DFT results

Crystal	Symmetry	Theory	net magnetic moment μ [μB/atom]
IrNi$_{2}$Cr	P4$_{2}$/mmc, no. 131	DFT (r2SCAN)	0.35
Ga$_{3}$Mn$_{3}$Mg$_{4}$	Cmmm, no. 65	DFT (r2SCAN)	0.00
Ca$_{2}$BaO$_{3}$	I4/mmm, no. 139	DFT (r2SCAN)	0.00
CoMn$_{2}$Y	P-1, no. 2	DFT (r2SCAN)	0.00